Calculated properties

C2CuN2S2 (P21/c) by r2SCAN+D3(BJ) => mean distance between the copper site and the 2 closest atoms 1.862 Å
Cu2HgSiSSe3 (Cm) by DFT-r2SCAN => mean distance between the copper site and the 2 closest atoms 2.347 Å